{"formula": "InScYN3", "sg": "Imm2", "xc": "DFT-LDA", "remark": "doubtful: it includes the strain energy of another functional's geometry", "enthalpy of formation [eV/atom]": -1.43}
{"formula": "SiGe", "sg": "Imm2", "case": "+1% biaxial strain in the (010) plane, other dimensions held", "xc": "GGA-PBEsol", "hole effective mass (harmonic mean over directions) [mₑ]": 0.136, "elastic strain energy [meV per atom]": 2.506, "direction-averaged in-plane stress σ_ip (positive for tension) [GPa]": 1.953}
{"formula": "LuLaO2S", "sg": "P3m1", "case": "under biaxial strain of +0.75% in the (0001) plane", "xc": "PBE0@PBE", "computed bandgap [eV]": 4.71}
{"formula": "Ag2PbAsI", "sg": "P3m1", "xc": "rev-vdW-DF2", "mean atomic volume [A^3/atom]": 27.7}